First-principles data

According to HSE06 hybrid DFT, Cr replacing Si in beta-Si3N4 in P6_3/m (defect charge 0, total spin 1, approximate point group Cs) has a sum of Cr atomic spin populations of 1.92 electrons, a sum of N atomic spin populations of 0.03 electrons and a sum of Si atomic spin populations of 0.05 electrons. According to DFT (PBEsol), Mn_Ni at the NiAl(110)/α-quartz SiO2(0001) coincidence interface with O-terminated SiO2 (A = 1.74 nm² per solute, coincidence lattice of 15:8 surface meshes, azimuthal rotation 30°, SiO2 strained by 2.9% and 0.8%) (remark: not checked against measurements; an idealized interface, with no sites tried inside the SiO2; the partner has distorted) has a min E_seg vs. substitutional solute in bulk NiAl (E_seg < 0: segregation favored) of -0.81 eV. According to scalar-relativistic MP2, the nitrogen–lutetium neutral-atom pair in isolation (state: lowest found, energy reference: free atoms) (remark: not checked against measurements) has an energy relative to the separated atoms at R = 1.6 Å of -2.628 eV. According to r2SCAN meta-GGA, a Ga atom (bonded to 5 O; 3.77 Å from the defect) at interstitial H (charge -1; as H on metal; nearest metals Ga at 1.6 Å, Ga at 2.8 Å, Ga at 2.9 Å, Ga at 3.0 Å and Ga at 3.2 Å) in amorphous Ga2O3 (remark: such values missed their lab check; a learned potential made the glass; usually not the lowest form at this charge) has a C_Q (e²qQ/h) of ⁷¹Ga of 18.1 MHz and an EFG asymmetry parameter η of 0.41.